Computed values

| formula | symmetry | theory | result |
|---|---|---|---|
| NaCdO | P4/nmm, #129 | HSE | calculated least direct gap 2.32 eV; density 3.77 g/cm³; energy above competing phases 177 meV/atom |
| La2OSe2 | P-3m1, #164 | HSE | calculated least direct gap 2.83 eV |